First-principles data

Task: estimate the r2SCAN meta-GGA result for HgBaO<sub>2</sub> (P6<sub>3</sub>/mmc).
Answer: K<sub>0</sub> 52 GPa

Task: estimate the r2SCAN meta-GGA result for CuAgK<sub>2</sub>O<sub>4</sub> (Amm2).
Answer: K<sub>0</sub> 37 GPa

Task: estimate the r2SCAN meta-GGA result for HgRh (Pm-3m).
Answer: K<sub>0</sub> 162 GPa

Task: estimate the r²SCAN+rVV10 result for La<sub>2</sub>SrSe<sub>4</sub> (I-42d).
Answer: K<sub>0</sub> 62 GPa